DFT results

* amorphous hydrogenated silicon carbide (a-SiC:H) containing 42 at.% hydrogen (Si40C44H60 model), reaction Si-C + HBr → Si-Br + H-C of one molecule with one Si-C bond, at one 1.92 Å bond picked as typical, with the attacked Si bonded to 4 C, and the leaving C to 2 H and 2 Si at angles of 103°, 109° and 120° to the bond: r²SCAN+rVV10 (remark: barely checked against measurements; the glass is a bond-switching model; other bonds change too; probably about 0.2 eV too low, to judge by coupled cluster on molecules; the highest of 2 saddles; a higher saddle may lie on the way) E(TS) − E(free molecule) − E(empty glass) 3.44 eV, ΔE‡ relative to the molecule's lowest minimum beside the bond 0.31 eV
* Si(111), with one Cl on each top Si atom, etch step (*Si)3SiCl + Br(g) → (*Si)2SiBrCl + *Si• (Br• breaking the Si-Si back bond), 1.15 nm² cell: RPBE//r²SCAN+rVV10 (remark: r2SCAN+rVV10 missed its lab check on barriers; semilocal DFT tends to lower or remove radicals' barriers; without the halogen atom's spin-orbit coupling) ETS − E_separated reactants 1.43 eV
* non-crystalline As2Se3, reaction Se-Se + H2O → Se-OH + H-Se of one molecule with one Se-Se bond, at one 2.36 Å bond picked for a low product, with the attacked Se bonded to 1 Se and 1 As, and the leaving Se to 1 Se and 1 As at an angle of 108° to the bond: r²SCAN+rVV10 (remark: barely checked against measurements; a learned potential made the glass; other bonds change too; probably about 0.2 eV too low, to judge by coupled cluster on molecules; the highest of 2 saddles; a higher saddle may lie on the way) E(TS) − E(free molecule) − E(empty glass) 1.82 eV, ΔE‡ relative to the molecule's lowest minimum beside the bond 2.34 eV
* densified amorphous SiO2, reaction Si-O + HCl → Si-Cl + H-O of one molecule with one Si-O bond, at one 1.62 Å bond picked as typical, with the attacked Si bonded to 4 O, and the leaving O to 2 Si at an angle of 139° to the bond: PBE0-D3(BJ) on r²SCAN+rVV10 geometries (remark: barely checked against measurements; the glass is a bond-switching model; probably about 0.2 eV too low, to judge by coupled cluster on molecules; the attacked bond doesn't fully break) E(TS) − E(free molecule) − E(empty glass) 2.26 eV, ΔE‡ relative to the molecule's lowest minimum beside the bond 1.51 eV
* non-crystalline GeSe2, reaction Ge-Se + NH3 → Ge-NH2 + H-Se of one molecule with one Ge-Se bond, at one 2.37 Å bond picked for a low transition state, with the attacked Ge bonded to 4 Se, and the leaving Se to 2 Ge at an angle of 101° to the bond: r²SCAN on r²SCAN+rVV10 geometries (remark: barely checked against measurements; a learned potential made the glass; probably about 0.2 eV too low, to judge by coupled cluster on molecules; a higher saddle may lie on the way) E(TS) − E(free molecule) − E(empty glass) 0.56 eV, ΔE‡ relative to the molecule's lowest minimum beside the bond 0.74 eV
* non-crystalline Si4O5N2, reaction Si-O + HBr → Si-Br + H-O of one molecule with one Si-O bond, at one 1.64 Å bond picked as typical, with the attacked Si bonded to 3 O and 1 N, and the leaving O to 2 Si at an angle of 117° to the bond: PBE0-D3(BJ) on r²SCAN+rVV10 geometries (remark: barely checked against measurements; a learned potential made the glass; probably about 0.2 eV too low, to judge by coupled cluster on molecules) E(TS) − E(free molecule) − E(empty glass) 2.24 eV, ΔE‡ relative to the molecule's lowest minimum beside the bond 0.97 eV
* borosilicate glass with four B to 15 Si (modelled as Si30B8O72), reaction Si-O + H2 → Si-H + H-O of one molecule with one Si-O bond, mean over 3 typical bonds: r²SCAN on r²SCAN+rVV10 geometries (remark: barely checked against measurements; the glass is a bond-switching model; probably about 0.2 eV too low, to judge by coupled cluster on molecules) E(TS) − E(free molecule) − E(empty glass) 2.75 eV, ΔE‡ relative to the molecule's lowest minimum beside the bond 2.70 eV
* silicon-rich amorphous SiN:H containing 13 at.% hydrogen (modeled as Si52N56H16), reaction Si-H + HCl → Si-Cl + H2 of one molecule with one Si-H bond, at one 1.48 Å bond picked as typical, with the attacked Si bonded to 1 H, 2 N and 1 Si, and the leaving H to 1 Si: r²SCAN+rVV10 (remark: barely checked against measurements; the glass is a bond-switching model; probably about 0.2 eV too low, to judge by coupled cluster on molecules; the highest of 2 saddles; a higher saddle may lie on the way) E(TS) − E(free molecule) − E(empty glass) 1.46 eV, ΔE‡ relative to the molecule's lowest minimum beside the bond 1.01 eV